DFT results

ωB97M-V/SMD//B3LYP-D4 gives the aqueous cleavage of the Ge-H bond of GeH3-H by water (helped by NH3) (3 further explicit waters, etchant at 1 mol/L, direct path with no adduct) (remark: this method missed its lab check; ωB97M-V's barriers for Ge and SiGe are far above those from measured etch rates) a gas-phase electronic contribution to ΔG‡ at 25 °C of 162.8 kJ/mol, a continuum solvation contribution to the Gibbs energy of activation at 25 °C of -46.5 kJ/mol, a zero-point component ΔE$_{ZPE}$ of the Gibbs activation energy at 25 °C of -4.0 kJ/mol, a thermal enthalpy contribution to ΔG‡ at 25 °C of -0.6 kJ/mol and a -TΔS term in the Gibbs free energy barrier at 25 °C of 39.3 kJ/mol. ωB97M-V/SMD//B3LYP-D4 predicts that the aqueous cleavage of the Si-O bond of Si(OH)2-O in the ring Si(OH)2O(SiH2O)3 (a cluster model of SiO2) by water (helped by NH3) (3 further explicit waters, etchant at 1 mol/L, associative path) (remark: this method missed its lab check) has a gas-phase electronic contribution to ΔG‡ at 25 °C of -12.9 kJ/mol, a continuum solvation contribution to the Gibbs energy of activation at 25 °C of -4.5 kJ/mol, a zero-point component ΔE$_{ZPE}$ of the Gibbs activation energy at 25 °C of 16.7 kJ/mol, a thermal enthalpy contribution to ΔG‡ at 25 °C of -4.3 kJ/mol and a -TΔS term in the Gibbs free energy barrier at 25 °C of 67.5 kJ/mol. ωB97M-V/SMD//B3LYP-D4 gives the acetic acid attack in water that cleaves the Ga–O bond of a Ga(OH)$_{2}$(H$_{2}$O)-OGa(OH)$_{2}$(H$_{2}$O) cluster used to model Ga$_{2}$O$_{3}$ (3 additional explicit water molecules, 1 M etchant, pathway in which the metal first binds the incoming group) (remark: this method missed its lab check; the metal has fewer neighbors than in many solids, so may react far more easily than its film; the metal may hold too few waters; ωB97M-V's barriers on metals are below measured ones; forms with a further bridge, which can be much lower, were left out) a gas-phase electronic contribution to ΔG‡ at 25 °C of 62.3 kJ/mol, a continuum solvation contribution to the Gibbs energy of activation at 25 °C of -0.7 kJ/mol, a zero-point component ΔE$_{ZPE}$ of the Gibbs activation energy at 25 °C of -8.8 kJ/mol, a thermal enthalpy contribution to ΔG‡ at 25 °C of -1.9 kJ/mol and a -TΔS term in the Gibbs free energy barrier at 25 °C of 3.4 kJ/mol. ωB97M-V/SMD//B3LYP-D4 gives Si-Si bond breaking in SiH(OH)-Si by H2O with H$_{3}$PO$_{4}$ assistance, edge site, ten-atom Si cage with H termination, (100)-face cluster model, aqueous (3 extra explicit H2O, [etchant] = 1 M, associative pathway) (remark: this method missed its lab check) a gas-phase electronic contribution to ΔG‡ at 25 °C of 43.7 kJ/mol, a continuum solvation contribution to the Gibbs energy of activation at 25 °C of -13.3 kJ/mol, a zero-point component ΔE$_{ZPE}$ of the Gibbs activation energy at 25 °C of 3.7 kJ/mol, a thermal enthalpy contribution to ΔG‡ at 25 °C of -2.7 kJ/mol and a -TΔS term in the Gibbs free energy barrier at 25 °C of 62.1 kJ/mol. ωB97M-V/SMD//B3LYP-D4 predicts that acid hydrolysis of the Si–N bond in the silicon nitride cluster model SiF$_{3}$-N(SiH$_{3}$)$_{2}$ by H$_{3}$O⁺ in aqueous solution (1 further explicit water, etchant at 1 mol/L, associative path) (remark: this method missed its lab check; with so few waters the barrier may be far off; ωB97M-V's Si-N barriers are far below those from measured etch rates) has a gas-phase electronic contribution to ΔG‡ at 25 °C of 10.9 kJ/mol, a continuum solvation contribution to the Gibbs energy of activation at 25 °C of 13.8 kJ/mol, a zero-point component ΔE$_{ZPE}$ of the Gibbs activation energy at 25 °C of 11.1 kJ/mol, a thermal enthalpy contribution to ΔG‡ at 25 °C of -2.9 kJ/mol and a -TΔS term in the Gibbs free energy barrier at 25 °C of 53.5 kJ/mol. ωB97M-V/SMD//B3LYP-D4 gives Hf-O bond scission in Hf(OSiH$_{3}$)$_{2}$(OH)-OSiH$_{3}$ (Hf silicate cluster model) by aqueous HF in the presence of H$_{3}$O⁺ (1 M pre-complexed etchant, +3 explicit H2O, new metal-ligand bond forms first) (remark: this method missed its lab check; the metal has fewer neighbors than in many solids, so may react far more easily than its film; the metal may hold too few waters; ωB97M-V's barriers on metals are below measured ones; forms with a further bridge, which can be much lower, were left out) a gas-phase electronic contribution to ΔG‡ at 25 °C of 22.0 kJ/mol, a continuum solvation contribution to the Gibbs energy of activation at 25 °C of -3.8 kJ/mol, a zero-point component ΔE$_{ZPE}$ of the Gibbs activation energy at 25 °C of 4.3 kJ/mol, a thermal enthalpy contribution to ΔG‡ at 25 °C of -2.9 kJ/mol and a -TΔS term in the Gibbs free energy barrier at 25 °C of 9.5 kJ/mol. ωB97M-V/SMD//B3LYP-D4 gives the scission by aqueous OH⁻ of the Hf–N bond in a Hf(OH)$_{3}$-NHHf(OH)$_{3}$ cluster modeling the oxidized surface of hafnium nitride (1 M etchant, +3 explicit H2O, hydrolytic cleavage) (remark: this method missed its lab check; the metal has fewer neighbors than in many solids, so may react far more easily than its film; the metal may hold too few waters; ωB97M-V's barriers on metals are below measured ones; forms with a further bridge, which can be much lower, were left out) a gas-phase electronic contribution to ΔG‡ at 25 °C of 65.8 kJ/mol, a continuum solvation contribution to the Gibbs energy of activation at 25 °C of -8.2 kJ/mol, a zero-point component ΔE$_{ZPE}$ of the Gibbs activation energy at 25 °C of 1.3 kJ/mol, a thermal enthalpy contribution to ΔG‡ at 25 °C of -2.6 kJ/mol and a -TΔS term in the Gibbs free energy barrier at 25 °C of 3.9 kJ/mol. ωB97M-V/SMD//B3LYP-D4 predicts that the aqueous cleavage of the Sn-O bond of Sn(CH3)(OH)2-OSn(OH)2CH3 (a cluster model of a tin-oxo resist) by acetic acid (3 additional explicit water molecules, 1 M etchant, pathway in which the metal first binds the incoming group) (remark: this method missed its lab check; rough, as its top isn't a saddle; the metal has fewer neighbors than in many solids, so may react far more easily than its film; the metal may hold too few waters; ωB97M-V's barriers on metals are below measured ones; forms with a further bridge, which can be much lower, were left out) has a gas-phase electronic contribution to ΔG‡ at 25 °C of 11.4 kJ/mol, a continuum solvation contribution to the Gibbs energy of activation at 25 °C of 24.6 kJ/mol, a zero-point component ΔE$_{ZPE}$ of the Gibbs activation energy at 25 °C of -0.7 kJ/mol, a thermal enthalpy contribution to ΔG‡ at 25 °C of 0.4 kJ/mol and a -TΔS term in the Gibbs free energy barrier at 25 °C of -1.7 kJ/mol. ωB97M-V/SMD//B3LYP-D4 gives aqueous H$_{2}$O$_{2}$/F⁻ oxidation of the Ge-Si bond in a GeH(SiH$_{3}$)$_{2}$-SiH$_{3}$ cluster representing SiGe (multi-step oxidation pathway, 3 extra explicit waters, 1 mol L⁻¹ pre-associated etchant) (remark: this method missed its lab check; ωB97M-V's barriers for Ge and SiGe are far above those from measured etch rates) a gas-phase electronic contribution to ΔG‡ at 25 °C of -32.4 kJ/mol, a continuum solvation contribution to the Gibbs energy of activation at 25 °C of 79.4 kJ/mol, a zero-point component ΔE$_{ZPE}$ of the Gibbs activation energy at 25 °C of -2.5 kJ/mol, a thermal enthalpy contribution to ΔG‡ at 25 °C of 5.0 kJ/mol and a -TΔS term in the Gibbs free energy barrier at 25 °C of 42.4 kJ/mol. ωB97M-V/SMD//B3LYP-D4 gives H$_{3}$O⁺-promoted hydrolysis of the Si–F bond of Si(OH)$_{3}$-F in aqueous acid (4 extra explicit H2O, [etchant] = 1 M, associative pathway) (remark: this method missed its lab check; probably too high, as the hydronium must stay beside the bond) a gas-phase electronic contribution to ΔG‡ at 25 °C of 38.1 kJ/mol, a continuum solvation contribution to the Gibbs energy of activation at 25 °C of -14.4 kJ/mol, a zero-point component ΔE$_{ZPE}$ of the Gibbs activation energy at 25 °C of 9.0 kJ/mol, a thermal enthalpy contribution to ΔG‡ at 25 °C of -6.3 kJ/mol and a -TΔS term in the Gibbs free energy barrier at 25 °C of 63.7 kJ/mol. ωB97M-V/SMD//B3LYP-D4 predicts that the aqueous cleavage of the Si-C bond of SiF3-C≡CH (a cluster model of a low-k film, as made or after a plasma) by water (3 further explicit waters, in pure water, associative path) (remark: this method missed its lab check) has a gas-phase electronic contribution to ΔG‡ at 25 °C of 95.9 kJ/mol, a continuum solvation contribution to the Gibbs energy of activation at 25 °C of 2.9 kJ/mol, a zero-point component ΔE$_{ZPE}$ of the Gibbs activation energy at 25 °C of -18.4 kJ/mol, a thermal enthalpy contribution to ΔG‡ at 25 °C of 1.6 kJ/mol and a -TΔS term in the Gibbs free energy barrier at 25 °C of -4.0 kJ/mol. ωB97M-V/SMD//B3LYP-D4 predicts that the aqueous cleavage of the Si-O bond of Si(OH)3-OSiH3 (a cluster model of SiO2) by water (helped by H3PO4) (3 further explicit waters, etchant at 1 mol/L, associative path) (remark: this method missed its lab check) has a gas-phase electronic contribution to ΔG‡ at 25 °C of -44.5 kJ/mol, a continuum solvation contribution to the Gibbs energy of activation at 25 °C of 52.0 kJ/mol and a zero-point component ΔE$_{ZPE}$ of the Gibbs activation energy at 25 °C of 12.8 kJ/mol. ωB97M-V/SMD//B3LYP-D4 gives the aqueous oxidation of the Si-B bond of SiF3-BH3⁻ (a cluster model of boron-doped silicon) by peracetic acid (3 further explicit waters, etchant at 1 mol/L, multistep oxidation) (remark: this method missed its lab check) a gas-phase electronic contribution to ΔG‡ at 25 °C of 83.1 kJ/mol, a continuum solvation contribution to the Gibbs energy of activation at 25 °C of -25.1 kJ/mol, a zero-point component ΔE$_{ZPE}$ of the Gibbs activation energy at 25 °C of 2.9 kJ/mol, a thermal enthalpy contribution to ΔG‡ at 25 °C of -2.4 kJ/mol and a -TΔS term in the Gibbs free energy barrier at 25 °C of 57.9 kJ/mol. ωB97M-V/SMD//B3LYP-D4 predicts that the aqueous oxidation of the Ge-Ge bond of GeH3-GeH3 (a cluster model of germanium) by H2O2 with HCl (3 extra waters included explicitly, relative to the preassociated etchant at 1 M, single-step oxidation path) (remark: this method missed its lab check; probably too high, as this functional overestimates saddles with a long O-O bond; ωB97M-V's barriers for Ge and SiGe are far above those from measured etch rates) has a gas-phase electronic contribution to ΔG‡ at 25 °C of 88.6 kJ/mol, a continuum solvation contribution to the Gibbs energy of activation at 25 °C of 20.9 kJ/mol, a zero-point component ΔE$_{ZPE}$ of the Gibbs activation energy at 25 °C of -3.0 kJ/mol, a thermal enthalpy contribution to ΔG‡ at 25 °C of 2.8 kJ/mol and a -TΔS term in the Gibbs free energy barrier at 25 °C of 43.4 kJ/mol. ωB97M-V/SMD//B3LYP-D4 predicts that aqueous Si–Br bond breaking by H2O with HF as promoter in Si(SiH$_{3}$)$_{3}$–Br (cluster model for Si following halogen-based etching) (3 extra explicit H2O, [etchant] = 1 M, associative pathway) (remark: this method missed its lab check; another of the molecules may react from a side branch more easily; rough, as its top isn't a saddle) has a gas-phase electronic contribution to ΔG‡ at 25 °C of -4.6 kJ/mol, a continuum solvation contribution to the Gibbs energy of activation at 25 °C of -25.7 kJ/mol, a zero-point component ΔE$_{ZPE}$ of the Gibbs activation energy at 25 °C of 9.2 kJ/mol, a thermal enthalpy contribution to ΔG‡ at 25 °C of -0.4 kJ/mol and a -TΔS term in the Gibbs free energy barrier at 25 °C of 55.4 kJ/mol. ωB97M-V/SMD//B3LYP-D4 gives the aqueous cleavage of the Ge-N bond of GeF3-NHGe(OH)3 (a cluster model of the oxidised surface of a nitride of Ge) by HF with H3O⁺ (3 further explicit waters, etchant at 1 mol/L, its parts already together, associative path) (remark: this method missed its lab check; rough, as its top isn't a saddle) a gas-phase electronic contribution to ΔG‡ at 25 °C of 2.7 kJ/mol, a continuum solvation contribution to the Gibbs energy of activation at 25 °C of 65.8 kJ/mol, a zero-point component ΔE$_{ZPE}$ of the Gibbs activation energy at 25 °C of -13.9 kJ/mol, a thermal enthalpy contribution to ΔG‡ at 25 °C of 0.9 kJ/mol and a -TΔS term in the Gibbs free energy barrier at 25 °C of -4.6 kJ/mol. ωB97M-V/SMD//B3LYP-D4 gives the Si-Si bond oxidation of SiH$_{3}$-SiH$_{3}$ (silicon cluster model) by H$_{2}$O$_{2}$ in aqueous solution (1 M etchant, +4 explicit H2O, multi-step oxidation) (remark: this method missed its lab check) a gas-phase electronic contribution to ΔG‡ at 25 °C of 108.6 kJ/mol, a continuum solvation contribution to the Gibbs energy of activation at 25 °C of -23.2 kJ/mol, a zero-point component ΔE$_{ZPE}$ of the Gibbs activation energy at 25 °C of -3.9 kJ/mol, a thermal enthalpy contribution to ΔG‡ at 25 °C of 0.5 kJ/mol and a -TΔS term in the Gibbs free energy barrier at 25 °C of 44.9 kJ/mol. ωB97M-V/SMD//B3LYP-D4 gives the aqueous-phase scission of the Si-O linkage by OH⁻ in the Si(CH$_{3}$)(OH)$_{2}$-OSiH$_{3}$ cluster representing an organosilicate low-κ dielectric (6 extra explicit H2O, [etchant] = 1 M, associative pathway) (remark: this method missed its lab check) a gas-phase electronic contribution to ΔG‡ at 25 °C of 57.1 kJ/mol, a continuum solvation contribution to the Gibbs energy of activation at 25 °C of -1.5 kJ/mol, a zero-point component ΔE$_{ZPE}$ of the Gibbs activation energy at 25 °C of -0.4 kJ/mol, a thermal enthalpy contribution to ΔG‡ at 25 °C of -4.0 kJ/mol and a -TΔS term in the Gibbs free energy barrier at 25 °C of 9.9 kJ/mol. ωB97M-V/SMD//B3LYP-D4 gives the aqueous cleavage of the Ge-Si bond of Ge(OH)3-SiH3 (a cluster model of SiGe) by water (helped by NH3) (3 further explicit waters, etchant at 1 mol/L, associative path) (remark: this method missed its lab check; ωB97M-V's barriers for Ge and SiGe are far above those from measured etch rates) a gas-phase electronic contribution to ΔG‡ at 25 °C of 73.9 kJ/mol, a continuum solvation contribution to the Gibbs energy of activation at 25 °C of -14.4 kJ/mol, a zero-point component ΔE$_{ZPE}$ of the Gibbs activation energy at 25 °C of 7.4 kJ/mol, a thermal enthalpy contribution to ΔG‡ at 25 °C of -1.3 kJ/mol and a -TΔS term in the Gibbs free energy barrier at 25 °C of 55.2 kJ/mol. ωB97M-V/SMD//B3LYP-D4 predicts that the aqueous scission of the tin–oxygen bond in Sn(OH)-OSnOH (a molecular model for SnO) by HF in the presence of H$_{3}$O⁺ (1 M pre-complexed etchant, +3 explicit H2O, new metal-ligand bond forms first) (remark: this method missed its lab check; rough, as its top isn't a saddle; the metal has fewer neighbors than in many solids, so may react far more easily than its film; the metal may hold too few waters; ωB97M-V's barriers on metals are below measured ones; forms with a further bridge, which can be much lower, were left out) has a gas-phase electronic contribution to ΔG‡ at 25 °C of 59.4 kJ/mol, a continuum solvation contribution to the Gibbs energy of activation at 25 °C of -18.7 kJ/mol, a zero-point component ΔE$_{ZPE}$ of the Gibbs activation energy at 25 °C of -3.2 kJ/mol, a thermal enthalpy contribution to ΔG‡ at 25 °C of -0.4 kJ/mol and a -TΔS term in the Gibbs free energy barrier at 25 °C of 0.2 kJ/mol. ωB97M-V/SMD//B3LYP-D4 gives the aqueous cleavage of the Si-N bond of Si(OSiH3)(NH2)2-NHSiH3 (a cluster model of silicon oxynitride) by two HF (3 further explicit waters, etchant at 1 mol/L, its parts already together, associative path) (remark: this method missed its lab check; probably overstates the barrier, as another protonated group would leave first; another path, with a much lower barrier, may be taken instead; ωB97M-V's Si-N barriers are far below those from measured etch rates) a gas-phase electronic contribution to ΔG‡ at 25 °C of 54.1 kJ/mol, a continuum solvation contribution to the Gibbs energy of activation at 25 °C of -32.6 kJ/mol, a zero-point component ΔE$_{ZPE}$ of the Gibbs activation energy at 25 °C of -3.5 kJ/mol, a thermal enthalpy contribution to ΔG‡ at 25 °C of -6.7 kJ/mol and a -TΔS term in the Gibbs free energy barrier at 25 °C of 13.8 kJ/mol. ωB97M-V/SMD//B3LYP-D4 predicts that the aqueous cleavage of the Si-O bond of SiF3-OSO2OH (a cluster model of SiO2 in sulfuric acid) by water (helped by H3PO4) (3 further explicit waters, etchant at 1 mol/L, associative path) (remark: this method missed its lab check; a lower path may exist) has a gas-phase electronic contribution to ΔG‡ at 25 °C of -14.1 kJ/mol, a continuum solvation contribution to the Gibbs energy of activation at 25 °C of 53.5 kJ/mol, a zero-point component ΔE$_{ZPE}$ of the Gibbs activation energy at 25 °C of -7.8 kJ/mol, a thermal enthalpy contribution to ΔG‡ at 25 °C of 1.0 kJ/mol and a -TΔS term in the Gibbs free energy barrier at 25 °C of -4.7 kJ/mol. ωB97M-V/SMD//B3LYP-D4 gives the aqueous cleavage of the Si-O bond of Si(OH)3-OC(O)CH3 (a cluster model of deposited SiO2) by HF with H3O⁺ (1 M pre-complexed etchant, +3 explicit H2O, associative route) (remark: this method missed its lab check) a gas-phase electronic contribution to ΔG‡ at 25 °C of -52.3 kJ/mol, a continuum solvation contribution to the Gibbs energy of activation at 25 °C of 28.0 kJ/mol, a zero-point component ΔE$_{ZPE}$ of the Gibbs activation energy at 25 °C of 15.0 kJ/mol, a thermal enthalpy contribution to ΔG‡ at 25 °C of -2.5 kJ/mol and a -TΔS term in the Gibbs free energy barrier at 25 °C of 59.4 kJ/mol. ωB97M-V/SMD//B3LYP-D4 predicts that the aqueous cleavage of the Sc-O bond of Sc(OH)F(H2O)-OSc(OH)2(H2O) (a cluster model of Sc2O3) by OH⁻ (3 further explicit waters, etchant at 1 mol/L, hydrolysis) (remark: this method missed its lab check; the metal has fewer neighbors than in many solids, so may react far more easily than its film; the metal may hold too few waters; ωB97M-V's barriers on metals are below measured ones; forms with a further bridge, which can be much lower, were left out) has a gas-phase electronic contribution to ΔG‡ at 25 °C of 80.3 kJ/mol, a continuum solvation contribution to the Gibbs energy of activation at 25 °C of -33.6 kJ/mol, a zero-point component ΔE$_{ZPE}$ of the Gibbs activation energy at 25 °C of -9.6 kJ/mol, a thermal enthalpy contribution to ΔG‡ at 25 °C of 2.4 kJ/mol and a -TΔS term in the Gibbs free energy barrier at 25 °C of -6.0 kJ/mol.